Calculated properties

[r2SCAN] ordered Ga0.25Al0.75P (space group P-43m, No. 215), Ge_{Ga}, an ordered alloy (remark: this charge state isn't settled): distance from the Ge atom to its nearest neighbour, P (charge 0) = 2.45 Å, displacement of the Ge atom from the lattice site (charge 0) = 0.00 Å